{"formula": "NaSrP", "sg": "P-62m, no. 189", "xc": "r2SCAN", "formation energy [eV/atom]": -0.99}
{"formula": "Ti2GaN", "sg": "Cmcm", "xc": "revTPSS", "formation energy [eV/atom]": -1.23}
{"formula": "Nb4ZnC2", "sg": "P63/mmc, no. 194", "xc": "r2SCAN", "formation energy [eV/atom]": -0.48}
{"formula": "SiTe2", "sg": "Ibam, no. 72", "xc": "r2SCAN", "formation energy [eV/atom]": -0.08}
{"formula": "Ag2VO4", "sg": "R-3m, no. 166", "xc": "r2SCAN", "formation energy [eV/atom]": -1.32}
{"formula": "Si8BC6N", "sg": "Pmn21, no. 31", "xc": "r2SCAN", "formation energy [eV/atom]": -0.31}
{"formula": "SiC", "sg": "Pnnm, no. 58", "xc": "HSEsol", "formation energy [eV/atom]": -0.27, "experiment": "SiC (phase not stated): formation enthalpy -65.3 kJ/mol (298 K)"}
{"formula": "MgMoN2", "sg": "P63/mmc, no. 194", "xc": "r2SCANh", "formation energy [eV/atom]": -1.06}
{"formula": "LuPaO4", "sg": "P4/mmm", "xc": "r2SCAN", "formation energy [eV/atom]": -3.98}
{"formula": "NH4SmI4", "sg": "P2/c, no. 13", "xc": "r2SCAN", "formation energy [eV/atom]": -0.93}
{"formula": "chalcopyrite CuAlS2", "sg": "I-42d, no. 122", "xc": "r2SCAN", "formation energy [eV/atom]": -0.98}
{"formula": "Ba12Zr9Mo2O36", "sg": "Cmmm, no. 65", "xc": "r2SCAN", "formation energy [eV/atom]": -3.37}
{"formula": "TlSmMo2O8", "sg": "P4/nnc, no. 126", "xc": "r2SCAN", "formation energy [eV/atom]": -2.44}
{"formula": "ThTiN2", "sg": "Pmmn, no. 59", "xc": "r2SCAN", "formation energy [eV/atom]": -1.77}
{"formula": "Zn2SiO4-II", "xc": "r2SCAN", "formation energy [eV/atom]": -2.25, "experiment": "Zn2SiO4 (R-3): formation enthalpy -1636.7 kJ/mol (298 K)"}
{"formula": "Mg12SbTe10I", "sg": "P-4m2, no. 115", "xc": "r2SCAN+rVV10", "formation energy [eV/atom]": -0.98}